DFT results

r2SCAN ΔSCF on r2SCAN+rVV10 geometries predicts that F-terminated m-HfO2(-111) (18.3 F nm⁻²) (remark: its lab check passed, but had no case like this; the surface is metastable, as it has a lower form; its calibration, in a metal, may not carry over) has a Hf 4f7/2 core-level binding energy of an interior atom about 5 Å below the surface (relative to vacuum, calibrated against one experimental peak) of 23.80 eV.